Computed values

## bare (10-10) face of hexagonal wurtzite ZnO, reaction Zn(OCH3)2* + 2 H* (on O) → Zn vacancy holding 2 H + Zn(OCH3)2(g) at a top Zn atom (originally bonded to 3 O), surface unit cell of 1.34 nm²
r²SCAN+rVV10 results
remark: not checked against measurements
desorption energy of the etch product: 3.78 eV

## pair of neutral Sc and Sn atoms in vacuum, lowest state found, impact parameter b = 0, vs. Ecm
scalar-relativistic r²SCAN results
remark: not checked against measurements
distance of closest approach (at 1 eV): 2.029 Å
distance of closest approach (at 3 eV): 1.901 Å
distance of closest approach (at 10 eV): 1.679 Å
distance of closest approach (at 30 eV): 1.425 Å
distance of closest approach (at 100 eV): 1.120 Å
distance of closest approach (at 300 eV): 0.845 Å

## bare Ru(0001) versus methylated amorphous SiO₂ (a model of SiOCH), with 2.8 Si-CH₃ and 1.4 OH per nm², initial uptake of tricarbonyl(trimethylenemethane)ruthenium after the inhibitor butanal (100 Pa; a layer with a one-molecule gap in each cell wherever it stays), precursor supplied at 10 Pa
transition-state theory on rev-vdW-DF2//r²SCAN+rVV10 (no better than guessing on published processes) results
remark: this method missed its lab check on sticking probabilities; first steps on ideal surfaces, not a film's selectivity; one patch of a glass that a learned potential made; the slab may have a lower form; this approach missed its lab check on selectivity; uptake on Ru(0001) is rough; uptake on SiOCH may be too low
log10 of the uptake rate on Ru(0001) over that on SiOCH (150 °C): 7.0

## InGaZnO₄ in the amorphous phase, O atom (bonded to 1 Ga and 3 Zn; 3.26 Å from the defect) at an O vacancy holding one H (charge -1; as H on metal; the missing O was bonded to 3 In and 1 Zn; nearest metals In at 2.1 Å, Zn at 2.3 Å, In at 2.5 Å, In at 2.8 Å and Ga at 3.0 Å)
r2SCAN results
remark: such values missed their lab check; a learned potential made the glass; it may ionize in a larger cell; metals trap two of the electrons, and in HSE06 such forms are almost never as stable as charge +1; includes a lasting rearrangement of the glass
quadrupole coupling C_Q of ¹⁷O: 3.14 MHz
field-gradient asymmetry η: 0.60

## tetrahydrofuran adsorbed on α-cristobalite SiO2(101) with 4.9 single silanols per nm², undissociated, 0.61 molecules/nm²
ωB97M-V//r²SCAN+rVV10 results
remark: the same calculation in r2SCAN+rVV10 missed its lab check
adsorption energy (negative if bound): -0.81 eV

## the aqueous cleavage of the Si-N bond of SiH(OH)2-NHSiH3 (a cluster model of silicon nitride) by acid hydrolysis with H3O⁺, 3 further explicit waters, etchant at 1 mol/L, associative path
ωB97M-V/SMD//B3LYP-D4 results
remark: this method missed its lab check; the change with temperature is unreliable; the vibrations don't confirm a saddle; ωB97M-V's Si-N barriers are far below those from measured etch rates
Gibbs energy barrier at 80 °C (largest rise from the reactants or any minimum reached first): 48.8 kJ/mol
log10 of the Eyring rate per bond in s⁻¹ (80 °C, 1 mol/L of etchant): 5.6
Gibbs energy barrier at 160 °C (largest rise from the reactants or any minimum reached first): 64.1 kJ/mol
log10 of the Eyring rate per bond in s⁻¹ (160 °C, 1 mol/L of etchant): 5.2

## Si2ON2 (Cmc21), Cd on Si's site
HSE06 results
remark: this charge state isn't settled
distance from the Cd atom to its nearest neighbour, O (charge +4): 2.22 Å
displacement of the Cd atom from the lattice site (charge +4): 2.92 Å
distance from the Cd atom to its nearest neighbour, O (charge +2): 2.08 Å
displacement of the Cd atom from the lattice site (charge +2): 2.12 Å
distance from the Cd atom to its nearest neighbour, O (charge 0): 1.98 Å
displacement of the Cd atom from the lattice site (charge 0): 0.49 Å

## Cl at the Σ5 (210)[001] symmetric tilt boundary in body-centred cubic Mo, substitutional at Mo site, 1.13 solute atoms/nm²
LAK + Landauer transport results
remark: the same calculation in r2SCAN missed its lab check on pure metals' clean boundaries; may not be converged
specific resistance added to the clean boundary's: -0.045 fΩ m²
specific resistance: 0.947 fΩ m²
mean electron reflection probability: 52.5 %
Landauer conductance per area: 0.5546 ×10¹⁵ S/m²

## the gas-phase dissociative electron attachment e⁻ + SiI4 → SiI3 + I⁻
CCSD(T)//ωB97X-D3(BJ) results
remark: not checked against measurements
thermochemical threshold energy at 0 K: -0.21 eV

## Ta(NtBu)(NEtMe)3 adsorbed on bare Cu(111), coverage 0.67 per nm², intact
r²SCAN+rVV10 results
shortest bond from adsorbate Ta to surface Cu: 2.87 Å
shortest bond from adsorbate N to surface Cu: 2.06 Å
largest change in Ta-N bond length on adsorption: 0.240 Å
largest change in C-N bond length on adsorption: 0.025 Å
largest change in C-H bond length on adsorption: -0.010 Å

## a 3-atom Co cluster on graphene, lowest flat-lying form
r²SCAN+rVV10 results
shortest Co-Co distance within the cluster: 2.30 Å
shortest distance to a surface C atom: 2.09 Å
net Bader charge on the cluster: 0.99 e
net Hirshfeld spin moment on the cluster: 5.9 μB
adhesion energy against the free cluster frozen in this shape (positive if bound): 1.32 eV

## OH-loss channel in gas-phase electron ionization of CF₃SO₃H yielding 2 electrons and CF₃SO₂⁺ as loosely associated fragments, parent molecule: trifluoromethanesulfonic acid
B2GP-PLYP-D3(BJ)//ωB97X-D3(BJ) results
remark: not checked against measurements
thermochemical threshold energy at 0 K: 13.03 eV

## the gas-phase dissociative ionization e⁻ + FeF2(CO)2 → FeF2(CO) + CO⁺ + 2 e⁻
ωB97M-V//ωB97X-D3(BJ) results
remark: not checked against measurements
thermochemical threshold energy at 0 K: 14.65 eV

## GeH₂(SiH₃)-SiH₃ + HF₂⁻ + NH₄⁺ reaction (aqueous, Ge-Si cleavage, SiGe cluster model), explicit solvation by 3 extra waters, 1 molar etchant in preassociated form, direct channel, not via an adduct
ωB97M-V/C-PCM//B3LYP-D4 results
remark: this method missed its lab check; the change with temperature is unreliable; ωB97M-V's barriers for Ge and SiGe are far above those from measured etch rates
log10 of the Eyring rate per bond in s⁻¹ (80 °C, 1 mol/L of preassociated etchant): -13.8

## CuAu-type In₀.₅Ga₀.₅As, arsenic–gallium divacancy (v_{As}–v_{Ga}), In and Ga in alternate (001) planes (the real alloy is mostly random), charge -2, atom: In with 3 As at 2.69 to 2.76 Å and 1 In at 3.02 Å, 2.1 Å from the defect
r2SCAN results
remark: the vacancy's electrons may be shared out unevenly
Bader charge of In (ground state): 0.52 e
change in the Bader charge of In (from the perfect crystal): -0.19 e

## ordered Hf₀.₅Zr₀.₅O₂ (Pc), yttrium substituting for hafnium, total magnetic moment 2 μB for q = +1 and 1 μB for q = 0, metastable configuration at q = 0
HSE06 results
remark: the same atoms are lower as another defect; the host itself traps this carrier about as well
transition level above valence band (+1/0): 0.54 eV
transition level below conduction band (+1/0): 5.08 eV

## amorphous mixed oxide of indium, gallium and zinc in the atomic proportions 1:1:2, In atom (neighbours O at 2.05, 2.07, 2.17, 2.27 and 2.42 Å; nearest metal Zn at 3.10 Å; 3.54 Å from the defect) at an O vacancy (charge +2; the missing O was bonded to 1 In, 1 Ga and 2 Zn; nearest metals Zn at 1.8 Å, In at 2.3 Å, Zn at 2.5 Å, Zn at 3.0 Å and Ga at 3.1 Å)
HSE06 on r²SCAN geometries results
remark: such values missed their lab check, which had only other elements; a learned potential made the glass; includes a lasting rearrangement of the glass; the sign means little, as η is near 1
quadrupole coupling C_Q of ¹¹⁵In: -403 MHz
field-gradient asymmetry η: 0.92

## wurtzite ZnO containing 8.33 at.% beryllium relative to total cations, (0001) film, equibiaxial strain -1%, one SQS realization, cell contents Zn₄₄Be₄O₄₈
LDA results
remark: not checked against measurements
electromechanical coupling kt²: 5.5 %

## Al(CH₃CH(CH₂)CH₃)Cl* decomposition to Al(CH₃CH(CH₂)CH₃)* + Cl* on the aluminum-terminated (100) surface of RuAl
r²SCAN+rVV10//rev-vdW-DF2 results
remark: this method puts whole depositions too far uphill
reaction energy (each species adsorbed separately): 0.67 eV

## amorphous mixed oxide of indium, gallium and zinc in the atomic proportions 5:1:6, Zn atom (bonded to 4 O; 3.87 Å from the defect) at an O vacancy holding one H (charge +1; as H on metal; the missing O was bonded to 2 In and 2 Zn; nearest metals Zn at 2.2 Å, In at 2.2 Å, Zn at 2.6 Å, Zn at 2.6 Å and In at 2.7 Å)
r2SCAN results
remark: such values missed their lab check; a learned potential made the glass
quadrupole coupling C_Q of ⁶⁷Zn: -12.3 MHz
field-gradient asymmetry η: 0.84

## Al₃O₃N glass, one Ar atom, site of lowest insertion energy in one supercell, nearest atom of the unperturbed glass 2.14 Å from its center, tightest contact Ar–O 2.50 Å
PBE0-D3(BJ) on r²SCAN+rVV10 geometries results
remark: not checked against measurements; a learned potential made the glass
solution energy (from the free gas, negative if bound): 1.93 eV

## wet-chemical oxidation of the Ge-H bond in a GeH(SiH₃)(OH)-H cluster representing SiGe by aqueous HO₂⁻, reactants plus 3 explicit H2O, etchant conc. 1 M, multistep oxidative route
r²SCAN-D4/SMD//B3LYP-D4 results
remark: this method missed its lab check
Gibbs energy of the reactant complex relative to the separated reactants (25 °C): 2.5 kJ/mol
Gibbs energy of the intermediate relative to the separated reactants (adduct, 25 °C): 14.1 kJ/mol
Gibbs energy of the second transition state relative to the separated reactants (H-O forms, Ge-H breaks and O-O breaks, 25 °C): 68.3 kJ/mol
Gibbs energy of the product complex relative to the separated reactants (25 °C): -369.5 kJ/mol

## an isolated pair of neutral Fe and Co atoms, lowest electronic state found
scalar-relativistic r²SCAN results
highest occupied orbital energy (2 Å apart): -4.31 eV

## uncovered (0001) face of ruthenium, band of the symmetric Ru-O stretch of OH bonded to three Ru (mixed with the skeletal bend at Ru bonded to O and 9 Ru; one mode per cell) at the reacting site after the step H2O → OH* + H* (H2O dissociates at a bond to H), 1.0 nm² supercell
r²SCAN+rVV10 results
remark: the product may have lower forms
mean length of the stretching bonds: 2.176 Å
Cartesian force constant between the bond's two atoms (along the bond): 3.9 eV/Å²
share of the named motion in the band: 52 %